{"formula": "Ta3NbC4", "sg": "P4/mmm", "xc": "DFT (PBE)", "DOS near E_F (about ±0.2 eV) [states/eV per atom]": 0.336, "isotropic shear modulus μ (Hill approximation) [GPa]": 231.2, "modulus of elasticity (Hill average) [GPa]": 559.2, "elastic modulus C11 [GPa]": 615.0, "elastic modulus C12 [GPa]": 243.4, "elastic modulus C13 [GPa]": 109.5}